At the ωB97X-D3(BJ) level, the gas-phase ligand exchange Nb(CH3)3Cl2 + Si2H6 → NbH(CH3)3Cl + SiH3SiH2Cl shows a S(products) − S(reactants) at 298 K and 1 bar of 22.5 J/(mol K) and a ZPE contribution to the enthalpy of reaction of 0.6 kJ/mol. According to hybrid DFT (HSE06), a vanadium atom occupying a gallium lattice site in monoclinic InGaZnO₄ (No. 10) (ordered cation distribution, stable (not metastable) configuration for each charge state) (remark: the supercell may bias an open shell's anisotropy; not checked against measurements) has a (+1/0) charge transition level above the VBM at -1.5% hydrostatic volume change of 2.531 eV, a (+1/0) charge transition level above the VBM at +1.5% hydrostatic volume change of 2.560 eV, a (+1/0) charge transition level above the VBM at -2% biaxial strain in the (001) plane of 2.733 eV, a (+1/0) charge transition level above the VBM at +2% biaxial strain in the (001) plane of 2.382 eV, a Fermi level above EV at which the stable charge state changes between +1 and 0, at -1% strain under uniaxial stress along [100] of 2.558 eV and a Fermi level above EV at which the stable charge state changes between +1 and 0, at +1% strain under uniaxial stress along [100] of 2.535 eV. According to DLPNO-CCSD(T)/CBS//B3LYP-D4 plus ωB97M-V/SMD solvation, the splitting of the silicon–bromine bond of Si(SiH₃)₃–Br (a cluster mimicking silicon etched with a halogen) by solvent water with assistance from HF (with 3 extra explicit water molecules and 1 M etchant, via an associative route) (remark: this method missed its lab check) has a complexation free energy at 25 °C (reactant complex minus separated reactants) of 36.0 kJ/mol, a ΔG of the adduct intermediate with respect to the separate reactants at 25 °C of 37.2 kJ/mol and a relative free energy of the product complex (PC) at 25 °C, with the sum of the isolated reactants set to zero of 25.2 kJ/mol. According to optB88-vdW//rev-vdW-DF2, the reaction MoCp(CO)2(NO)* → MoCp(CO)(NO)* + CO* on Mo(110) precovered with 4.6 H per nm² (A = 1.75 nm²) (remark: the same calculation in rev-vdW-DF2 missed its lab check on clean surfaces' barriers) has an intrinsic activation energy of the surface step, from the adsorbed reactant of 0.53 eV, an ETS relative to the gas-phase reactant of -5.36 eV and a ΔETS relative to the clean surface (gas-phase reference for both) of 0.06 eV. According to r²SCAN ΔSCF on r²SCAN+rVV10 geometries, a surface Ru atom (bonded to 9 Ru, and to C of the adsorbate; 0.1 Å above the adsorbate-free surface's top heavy atom; one of 2 alike) beside the adsorbed product of the step W(CO)5* → W(CO)4* + CO* (earlier: W(CO)6 dissociates at its bond to CO) on bare Ru(0001) (coverage 0.99 per nm²) (remark: its lab check passed, but had no case like this; the product may have lower forms) has a Ru 3d5/2 core-electron binding energy (CEBE) from EF on a scale anchored to one measured line of 279.87 eV, a ΔBE(Ru 3d5/2) vs. the substrate peak of -0.12 eV, an initial-state term of ΔEB(Ru 3d5/2) relative to the substrate line of -0.26 eV and a final-state (screening) contribution to the Ru 3d5/2 binding energy shift from the substrate line of 0.14 eV. At the transition-state theory on HSE06-D3(BJ)//r²SCAN+rVV10 level, the reaction O-H* + Ru(chd)(CO)3 → O-Ru(CO)3(chd·H)* (Ru(chd)(CO)3 = tricarbonyl(1,3-cyclohexadiene)ruthenium) at a full inhibitor layer of (dimethylamino)trimethylsilane (bound by SiMe3(NMe2) + H* → SiC3H9* + C2H7N; 0.7 per nm²) on methylated a-SiO₂ slab modeling SiOCH, bearing 2.8 Si-CH₃ groups and 1.4 OH groups per nm² (A = 1.45 nm², P = 10 Pa) (remark: not checked against measurements; from a constrained structure, not a true saddle; one patch of a glass that a learned potential made; the final products' energy is unknown; the slab may have a lower form; with estimated vibrations) shows a log10 of the site-normalized net reaction rate in s⁻¹ at 150 °C, with competing channels neglected of -44.5, a log10 of the site-normalized net reaction rate in s⁻¹ at 250 °C, with competing channels neglected of -36.5 and a log10 of the site-normalized net reaction rate in s⁻¹ at 350 °C, with competing channels neglected of -31.0. At the ωB97M-V/SMD//B3LYP-D4 level, silicon–chlorine bond scission in SiH₃-Cl on reaction with OH⁻ under aqueous conditions (direct mechanism with no adduct intermediate, 3 additional explicit waters, etchant concentration 1 mol/L) (remark: this method missed its lab check; the change with temperature is unreliable; rough, as its top isn't a saddle) shows a maximum Gibbs energy rise from the reactants or any minimum to a later transition state at 80 °C of 40.7 kJ/mol and a per-bond log10 TST rate (rate in s⁻¹) for 1 M etchant at T = 80 °C of 6.8. According to r²SCAN-D4//PBE0-D3(BJ), the gas-phase reaction MoCl4 + NH3 → MoCl3(NH2) + HCl (remark: not checked against measurements; the saddle lies below the separated products; the barrier from the reactants' complex may be much higher) has a ΔH^‡ at 298 K for one step, referenced to isolated reactants of 50.1 kJ/mol. According to DFT (r2SCAN), an O atom (neighbours Ga at 1.87 Å (which has 4 O), Ga at 1.91 Å (4 O), Ga at 1.94 Å (4 O); 2.06 Å from the defect) at an O vacancy (charge +2; the missing O was bonded to 3 Ga; nearest metals Ga at 1.9 Å, Ga at 2.0 Å, Ga at 2.1 Å, Ga at 2.7 Å and Ga at 2.9 Å) in Ga₂O₃ (amorphous) (remark: not checked against measurements; a learned potential made the glass; without the cell's charged background, about 0.2 eV higher per unit of positive charge; with the core hole its sign may differ) has an initial-state ΔBE(O 1s) vs. the O mean in the defect-free film of 0.93 eV and an initial-state contribution to the O 1s binding energy shift, referenced to the same atom with no defect present of 0.67 eV. At the optB88-vdW on rev-vdW-DF2 geometries level, an ordered monolayer of the carboxylic acid C13H26O2 (R-COOH → RCOO* + H*, R = dodecyl, H* on a surface anion) on pristine (1̄11) facet of monoclinic-phase HfO₂ (surface density 2.29 molecules per nm², 1 in each cell) (remark: not checked against measurements) shows a monolayer formation energy per molecule from the uncoated substrate and the vapor (negative values favorable) of -3.87 eV. According to PBEsol (partly with r²SCAN force constants) + T-matrix and Boltzmann transport, the Cuᵢ defect in cubic BN (No. 216) (q = -1, without phonon-carrier scattering) (remark: the same calculation in r2SCAN missed its lab check on dopants that give free carriers; the defect's scattering is probably a little low; rough, as it's largely extrapolated to long waves; from a small supercell, whose images affect the defect strongly) has a 300 K lattice thermal conductivity at a defect density of 1E21 cm-3 of 73.9 W/(m·K). According to ωB97X-D3(BJ), gaseous Ir(acac)(CO)2⁺ (doublet, cation of: (acetylacetonato)dicarbonyliridium) has a distance from the iridium centre to a ligand oxygen atom of 1.996 Å, a distance from the iridium centre to a ligand carbon atom of 1.933 Å, an angle C-Ir-C of 93 °, a minimum C-Ir-O angle of 88 °, a largest ∠C–Ir–O of 179 ° and an angle O-Ir-O of 91 °.